Compound & Space group & System & Functional & Remark & Formation energy [eV/atom] \\
\hline
GeIr$_8$Si$_3$ & Pm & - & DFT (PBEsol) & - & -0.40 \\
Mg$_2$SSe$_4$TeZn$_4$ & Cm & - & DFT (PBEsol) & - & -0.79 \\
L21 AlNi$_2$Ta & - & - & SevenNet-l3i5 (machine-learned potential) & - & -0.48 \\
Ba$_6$Ge$_4$In$_3$Zn & C2 & - & DFT-LDA & doubtful: it includes the strain energy of another functional's geometry & -0.58 \\
Fe$_2$NiSe$_4$ & C2/m & - & r2SCAN meta-GGA & doubtful & -0.29 \\
BCoNi & Fdd2 & - & DFT (PBEsol) & - & -0.24 \\
N$_7$NbTi$_4$Zr$_2$ & Immm & - & r2SCAN meta-GGA & - & -1.79 \\
Al$_3$Co$_2$Nb & P4/mmm & - & r2SCAN meta-GGA & - & -0.48 \\
N$_3$NbTa$_2$ & Amm2 & - & PET-OMat-S (machine-learned potential) & - & -1.18 \\
Ge$_2$S$_8$SiSn & P2 & - & WC & doubtful: it includes the strain energy of another functional's geometry & -0.41 \\
Ga$_4$Nb$_3$O$_{16}$Ta & C2 & - & DFT (PBEsol) & - & -2.46 \\
Hg$_3$S$_2$Se & Cc & - & r²SCAN+D3(BJ)-ATM & - & -0.26 \\
AuSb$_4$Sn$_5$ & I4/mmm & - & PET-OMAD-S (machine-learned potential) & - & -0.02 \\
Pd$_{12}$V & Im$\bar{3}$ & - & HSE06 hybrid DFT & - & -0.09 \\
MgPdZnZr & F$\bar{4}$3m & - & HSE06 hybrid DFT & doubtful: it includes the strain energy of another functional's geometry & -0.55 \\
AgCu$_3$Si$_2$Te$_8$Zn$_2$ & C2 & - & DFT (PBEsol) & - & -0.12 \\
HfSe$_6$TiV & Cm & ultrathin sheet, 1 monolayer & r²SCAN+D3(BJ) & - & -1.10 \\
Au$_4$Pd & I4/m & - & r2SCAN meta-GGA & - & -0.08 \\
Bi$_2$Sb$_2$SeTe$_5$ & P2/m & - & PET-OMat-S+D3(BJ) (machine-learned potential) & - & -0.21 \\
BaCa$_2$Mg & P4mm & - & PET-OMat-S (machine-learned potential) & - & -0.01 \\
BrRhTe & P2$_1$/m & - & r²SCAN+rVV10 & doubtful: it includes the strain energy of another functional's geometry & -0.59 \\
In$_3$Pt$_2$Sr & Cmcm & - & DFT (PBEsol) & - & -0.57 \\
GeTi & Cmcm & - & MACE-MPA-0 (machine-learned potential) & - & -0.60 \\
InTe$_4$Y$_5$ & I4/m & - & DFT (PBEsol) & - & -1.23 \\